Simulation summary

At the one-shot HSE06 on r2SCAN+rVV10 orbitals and geometries level, a substrate-free Hf0.5Zr0.5O2 film 6 cation layers thick, cut parallel to the (-111) plane of the monoclinic P21/c crystal (Hf and Zr alternating plane by plane, bare surfaces, 2 Dy on Hf sites and 1 O vacancy per 44 Å² lateral cell, dopants in the middle layers) (remark: not checked against measurements) shows a solution energy per Dy, taking up bixbyite Dy2O3 and giving off monoclinic HfO2 of 0.667 eV per Dy.